At the rVV10 level, C₂H₆N₄Se₂ (P2₁/c) shows a hole conductivity effective mass (directional harmonic mean) of 1.335 m₀, a Hill-averaged shear modulus GH of 8.14 GPa, a Hill-averaged Young's modulus of 21.50 GPa and a ν_VRH of 0.321.